First-principles data

According to DFT-r2SCAN, KTlIn$_2$Ta$_3$WO$_{12}$ (space group P$\bar{1}$, triclinic) has a formation energy per atom of -2.41 eV per atom. According to r²SCAN+rVV10, KLa$_3$Te$_4$ (space group I4/mmm, tetragonal) has a formation energy per atom of -1.76 eV per atom. According to DFT-r2SCAN, TlAuS$_2$ (space group P4/mbm, tetragonal) has a formation energy per atom of -0.25 eV per atom. According to DFT-r2SCAN, Li$_3$MgSiN$_3$ (space group Pbca, orthorhombic) has a formation energy per atom of -0.94 eV per atom. According to DFT-r2SCAN, Ge$_3$SiO (space group P3, trigonal) has a formation energy per atom of -0.80 eV per atom. At the DFT-r2SCAN level, antiperovskite PtCu$_3$N shows a formation energy per atom of 0.12 eV per atom. At the DFT-r2SCAN level, BaCaGa$_4$O$_8$ (space group Imm2, orthorhombic) shows a formation energy per atom of -2.45 eV per atom. At the r²SCAN+U+rVV10 level, NaNi$_2$CoO$_6$ (space group P2/m, monoclinic) shows a formation energy per atom of -1.06 eV per atom. At the DFT-r2SCAN level, Na$_6$Ti$_{14}$N$_{21}$ (space group P$\bar{3}$, trigonal) shows a formation energy per atom of -1.47 eV per atom. According to r²SCAN+rVV10, silver gallium telluride (AgGaTe$_2$) (space group Pna2$_1$, orthorhombic) has a formation energy per atom of -0.30 eV per atom. In experiments on AgGaTe2 (I-42d), the formation enthalpy is -140.2 kJ/mol. At the DFT-r2SCAN level, Ra$_2$Ba$_2$AcIn$_2$SnO$_{10}$ (space group P4/mmm, tetragonal) (non-spin-polarized) shows a formation energy per atom of -2.52 eV per atom. At the DFT-r2SCAN level, Li$_3$CuAl$_2$O$_4$F$_2$ (space group P6$_3$/mmc, hexagonal) shows a formation energy per atom of -2.82 eV per atom.